DFT results

TiMo [Cmmm] by r2SCAN → electronic DOS in a window of about ±0.2 eV centered on the Fermi energy 1.040 states/eV per atom, Fermi velocity averaged over the Fermi surface 4.941 10⁵ m/s
Sb3Al2GaP2As4 [Cm] by MACE-MPA-0 (machine-learned potential) → Hill-averaged shear modulus GH 20.90 GPa, isotropic Young's modulus in the Voigt–Reuss–Hill (VRH) scheme 55.38 GPa, maximum phonon frequency at Γ (simulation cell) 349.1 cm⁻¹, excess enthalpy over a mechanical mixture of Cm Sb3Ga3P2As4 and Cm Sb3Al3P2As4 3.501 meV per atom, νH 0.325, polycrystalline longitudinal sound velocity 4.101 km/s
rock-salt HfN [Fm-3m], (001) surface, 11.2 Å film by PBEsol → electronic DOS in a window of about ±0.2 eV centered on the Fermi energy 0.311 states/eV per atom
Co2NiSi6 [Immm], (100) surface, 3.8 Å film by SevenNet-l3i5 (machine-learned potential) → E_surf 1.55 J m-2